Calculated properties

Task: estimate the PET-OMat-S (machine-learned potential) result for MnCo₂Fe₃ [P4/mmm].
Answer: formation enthalpy 0.00 eV per atom

Q: What does PBE+U give for Fe₃CrZn₂O₈ [R-3m]?
A: The formation enthalpy is -1.88 eV per atom.

Q: What does SevenNet-0 (machine-learned potential) give for alpha-Ca₂SiO₄ [P-3m1]?
A: The formation enthalpy is -2.98 eV per atom.
In experiments on Ca2SiO4 (phase not stated), the formation enthalpy is -538 kcal/mol (298 K).

Q: What does GGA-PBEsol give for Bi₂SnHg [R3m]?
A: The formation enthalpy is 0.13 eV per atom.

Q: What does MACE-MPA-0 (machine-learned potential) give for Al₂NiRu [P4/mmm]?
A: The formation enthalpy is -0.72 eV per atom.

Task: estimate the r2SCAN+rVV10 result for AlGa₅As₆ [P3m1] (remark: doubtful: it includes the strain energy of another functional's geometry).
Answer: formation enthalpy -0.45 eV per atom

Q: What does AM05 give for Zr2TiSiO8 [Cmmm] (remark: doubtful: it includes the strain energy of another functional's geometry)?
A: The formation enthalpy is -3.06 eV per atom.

Task: estimate the PET-OMat-S (machine-learned potential) result for MnFeCoNi [P4mm].
Answer: formation enthalpy 0.01 eV per atom